DFT results

amorphous InGaZnO4, Zn atom (neighbours O at 1.90, 1.96 and 1.98 Å; nearest metal Zn at 3.14 Å; 2.8 Å from the defect) at interstitial H (charge +1; as a hydroxyl; nearest metals Zn at 2.3 Å, Ga at 2.4 Å, Zn at 2.8 Å, In at 3.0 Å and Ga at 3.1 Å) by LAK ΔSCF on r²SCAN geometries (remark: not checked against measurements; a learned potential made the glass; the structure isn't a minimum in HSE06; includes a lasting rearrangement of the glass; without the cell's charged background, about 0.2 eV higher per unit of positive charge) => Zn 2p core-level shift (CLS) from the mean Zn binding energy in the pristine film 0.63 eV